Calculated properties

1. interstitial sulfur impurity in an asymmetric Σ75 coincidence boundary of fcc copper, (3 -4 0)/(2 -11 10), 52.2°, site ranked 1 of 62 from the most stable by a learned potential, 1.04 solute atoms per nm²: LAK + Landauer transport (remark: the same calculation in r2SCAN missed its lab check on pure metals' clean boundaries; the solute changed the boundary's structure) segregation-induced change in GB specific resistance 0.114 fΩ m², specific resistance (resistance × area) 0.316 fΩ m², average reflection probability R 26.9 %, Landauer conductance per unit area 0.8521 ×10¹⁵ S/m²
2. hydrogen-containing Σ = 3 (110) twist boundary in body-centred cubic Mo, interstitial, 2.37 solute atoms per nm²: PBEsol + Landauer transport (remark: the same calculation in r2SCAN missed its lab check on pure metals' clean boundaries; may not be converged) segregation-induced change in GB specific resistance 0.031 fΩ m², specific resistance (resistance × area) 0.772 fΩ m², average reflection probability R 48.0 %, Landauer conductance per unit area 0.6223 ×10¹⁵ S/m²